GaSiO<sub>3</sub> (P-31m) was studied in r2SCAN+rVV10, without spin-orbit coupling, over all directions, where its mean electron mass equals 0.43 m_e.
magnesium scandium selenide spinel was studied in an optimally tuned hybrid (PBE-based, with a spin-orbit correction), where its calculated excess of the least direct gap over the band gap, by the optimally tuned hybrid equals 0.00 eV.
Within HSEsol, Cs<sub>10</sub>AsPS<sub>8</sub>Cl<sub>4</sub> (Imm2) is found to have a net moment of 0.00 μB/atom.
Within DFT (r2SCAN), Fe<sub>3</sub>NiAs<sub>8</sub> (P2/m) is found to have a volume of 15.5 Å³/atom.
Within DFT (r2SCAN), Zr<sub>6</sub>AlO (R-3) is found to have a volume of 19.8 Å³/atom.
Zn<sub>3</sub>WN<sub>4</sub> (Pmn2<sub>1</sub>) was studied in r2SCANh, where its energy of formation equals -0.42 eV/atom.
Within r2SCAN+rVV10, ordered MgSe<sub>0.2</sub>S<sub>0.8</sub> (I4/mmm) is found to have a density of 3.02 g/cm³, an energy above competing phases of 11 meV/atom and a cohesive energy of 4.05 eV/atom.
Within DFT (r2SCAN), Mo<sub>2</sub>CuAl<sub>5</sub> (P4/mmm) is found to have a net moment of 0.00 μB/atom.
Within DFT (r2SCAN), PdPt<sub>2</sub>Bi<sub>2</sub> (R-3m) is found to have an energy of formation of -0.23 eV/atom.
Within r2SCANh, Hg<sub>11</sub>Cd<sub>12</sub>FeO<sub>24</sub> (C2/m) (remark: the magnetic order is undecided) is found to have a largest atomic moment of 2.99 μB and a magnetisation of 0.06 T.
Within HSEsol, Ag<sub>4</sub>Zn<sub>7</sub>BeIn<sub>4</sub>Te<sub>16</sub> (I-4) is found to have an energy of formation of -0.46 eV/atom.
The (105) face of WCr<sub>2</sub> (I4/mmm) was studied in DFT (r2SCAN), where its surface energy equals 3.19 J/m2.
The F<sub>i</sub> defect in Pd<sub>6</sub>Al<sub>5</sub> (Immm) was studied in DFT (r2SCAN), where its volume that one added F atom takes up equals 7.6 Å³ and its change of the cell's net moment with one F atom added equals 0.00 μB.
Within DFT (r2SCAN), the (001) face of La<sub>2</sub>Ni<sub>2</sub>Zn (Immm) (spin-unpolarized) is found to have a surface energy of 0.94 J/m2.
Within DFT (r2SCAN), Sr2LaBiO6 (P21/c) (remark: without LO-TO splitting) is found to have a top optical phonon of 623 cm-1.
Within DFT (r2SCAN), collinsite (Ca<sub>2</sub>Mg(PO<sub>4</sub>)<sub>2</sub>·2H<sub>2</sub>O) is found to have a net moment of 0.00 μB/atom.